Task: estimate the r2SCAN result for a P_Ge-B_Ge pair in Ge-I (defect charge 0, lattice constants taken from experiment).
Answer: Bader charge of Ge (mean over 3 atoms 2.7 Å from the defect's centre) 0.11 e, Bader charge of Ge (mean over 3 atoms 3.0 Å from the defect's centre) 0.15 e, Bader charge of Ge (mean over 6 atoms 4.1 Å from the defect's centre) -0.01 e, Bader charge of Ge (mean over 2 atoms 4.9 Å from the defect's centre) -0.01 e, Bader charge of Ge (mean over 3 atoms 5.1 Å from the defect's centre) 0.00 e and Bader charge of Ge (mean over 2 atoms 5.7 Å from the defect's centre) -0.01 e

Task: estimate the r2SCAN result for Zn_Ge in rutile GeO2 (charge -2, atom: Ge with 6 O at 1.81 to 1.93 Å, 2.8 Å from the defect).
Answer: Bader charge of Ge (ground state) 2.59 e and change in the Bader charge of Ge (from the perfect crystal) 0.01 e